Compound & Space group & Case & Functional & Remark & Result & experiment \\
\hline
PbB$_{2}$ZrO$_{6}$ & R-3, rhombohedral & - & LDA & - & ΔE$_{f}$ -2.93 eV/atom & - \\
Ir$_{2}$Rh$_{4}$Al$_{3}$Cd$_{3}$ & Pmmm, orthorhombic & - & PET-OMat-S (machine-learned potential) & - & shear modulus (VRH average) 78.37 GPa; polycrystalline Young's modulus (Hill) 202.6 GPa; Hill-averaged Poisson ratio 0.293; speed of sound (longitudinal, polycrystalline) 4.929 km/s; polycrystalline shear wave velocity 2.669 km/s; Θ$_{D}$ (elastic) 357.4 K & - \\
TaCo2Al & Fm-3m & +1% biaxial strain in the (001) plane, other dimensions held & PBEsol+SOC & doubtful: the smearing may have much effect on the result & magnetic moment 0.49 μ_B/atom & unstrained TaCo2Al (L2_1, Fm-3m): saturation moment per atom 0.375 μB \\
Mg6SnO8 & Fm-3m & +0.75% biaxial strain in the (001) plane & PBEsol & - & E(ε) − E(0) 0.768 meV/atom; half-trace of the in-plane stress tensor (compression negative) 1.796 GPa & - \\
Ti$_{2}$Pt$_{3}$Ni$_{3}$ & Pmmm, orthorhombic & -0.5% uniaxial strain parallel to [010] & r²SCAN & - & largest Pt–ligand distance in the first coordination shell 2.726 angstrom; mean transverse strain ε$_{trans}$ 0.171 % & - \\
NiNb$_{2}$O$_{6}$ & P4$_{2}$/mnm, tetragonal & - & r2SCAN+rVV10 & - & maximum local spin moment 1.669 μB & - \\
Cu$_{2}$GaVS$_{4}$ & I-4, tetragonal & - & PBEsol & doubtful: the gap is so narrow that the bands may be inverted & conduction-band effective mass 1.38 m0 & - \\
LaMnTiPb$_{2}$ & I-4m2, tetragonal & - & MACE-MPA-0 (machine-learned potential) & not the ground state & ΔE$_{f}$ -0.09 eV/atom & - \\
MnCu$_{4}$Al$_{5}$ & P4/mmm, tetragonal & -2.25% biaxial (100) strain at constant perpendicular cell length & PBEsol & - & magnetic moment 0.10 μ_B/atom & - \\
WGa$_{12}$ & Im-3, cubic & - & BEEF-vdW & doubtful: this method may have relaxed the cell to another structure than the given one & average DOS within approximately ±0.4 eV of the Fermi level 0.243 states/eV per atom & - \\
Sc$_{6}$TeSe$_{4}$ & C2/m, monoclinic & - & MACE-MPA-0 (machine-learned potential) & - & shear modulus (VRH average) 38.34 GPa; polycrystalline Young's modulus (Hill) 97.04 GPa; Hill-averaged Poisson ratio 0.266; speed of sound (longitudinal, polycrystalline) 4.970 km/s; polycrystalline shear wave velocity 2.807 km/s; Θ$_{D}$ (elastic) 331.1 K & - \\
Sr2Au2Bi & Immm & - & vdW-DF2 & - & average DOS within approximately ±0.2 eV of the Fermi level 0.404 states/eV per atom & - \\
RbCuGaF$_{6}$ & P312, trigonal & - & rev-vdW-DF2 & - & magnetic moment 0.11 μ_B/atom & - \\
Al$_{2}$SSe$_{2}$ & I4$_{1}$md, tetragonal & 4 GPa & PBEsol & - & conduction-band effective mass 0.34 m0 & - \\
LiSb$_{3}$O$_{4}$Br$_{2}$ & Amm2, orthorhombic & fixed LiSb$_{3}$O$_{4}$Cl$_{2}$ cell & B1WC & - & computed direct band gap 3.575 eV & - \\
ZnCu7 & Fm-3m & - & SevenNet-0 (machine-learned potential) & - & cell volume per atom 12.1 Å3/atom & - \\
Fr$_{2}$CuCl$_{5}$ & P4/mmm, tetragonal & (001) in-plane biaxial strain of -1.5% & PBEsol & doubtful: the k-mesh, or the interpolation on it, may be too coarse & magnetic moment 0.08 μ_B/atom & - \\
Ta2MoOs & Fm-3m & - & LDA & - & ΔE$_{f}$ -0.37 eV/atom & - \\
SrMnZnP & P4/nmm, tetragonal & - & r²SCAN & doubtful: it includes the strain energy of another functional's geometry & ΔE$_{f}$ -0.54 eV/atom & - \\
NaICl$_{2}$ & P6$_{3}$/mmc, hexagonal & - & SOGGA11 & - & ΔE$_{f}$ -0.88 eV/atom & - \\
SrPbMgH$_{6}$ & P3m1, trigonal & - & mBJ & - & strong-absorption onset (α = 10 μm⁻¹) 3.783 eV; R at 589 nm 16.64 %; n(589 nm) 2.378; k at 589 nm 0.000; n(193 nm) 1.607; k at 193 nm 1.529 & - \\
SnTe & P6$_{3}$/mmc, hexagonal & optimized from the NiAs prototype & RPA@r2SCAN & - & ΔE$_{f}$ -0.20 eV/atom & SnTe (NaCl structure (B1), Fm-3m): formation enthalpy -61.2 kJ/mol (298 K) \\
In$_{4}$BAs$_{3}$Sb$_{2}$ & Cm, monoclinic & (001) in-plane biaxial strain of -1% & r²SCAN & - & E(ε) − E(0) 1.887 meV/atom; half-trace of the in-plane stress tensor (compression negative) -1.066 GPa & - \\
CdHg$_{3}$S$_{2}$Te$_{2}$ & R3m, rhombohedral & +2% uniaxial strain parallel to [1-100] & PBEsol & - & E(ε) − E(0) 1.211 meV/atom; uniaxial stress (+ tensile, − compressive) 0.766 GPa & - \\